Crystal & Symmetry & Functional & Result \\
\hline
AuFeI5Na & C2/c & r²SCAN+U+rVV10 & absolute local spin moment on Fe including SOC 3.78 Bohr magnetons \\
Mg2Na3Te6U & C2/m & r²SCAN+rVV10 & absolute local spin moment on U including SOC 1.53 Bohr magnetons \\
Pt4U3 & R-3 & r2SCAN & absolute local spin moment on U including SOC 1.98 Bohr magnetons; total spin magnetic moment with spin-orbit coupling 6.97 μB per formula unit \\
Ra3Am2MoO9 & P-3m1 & r2SCAN & absolute local spin moment on Am including SOC 4.88 Bohr magnetons; absolute local spin moment on Mo including SOC 0.38 Bohr magnetons; total spin magnetic moment with spin-orbit coupling 11.66 μB per formula unit \\